DFT results

[DFT (r2SCAN)] zincblende indium phosphide, Mg-P pair (Mg_{In}–P_{In}), charge +1, Cs symmetry, local vibrational mode: the 3rd highest of 12 found about its light atoms (remark: further local modes may be missing): angle of the motion from a ⟨110⟩ direction (for the defect's Mg) = 0 degrees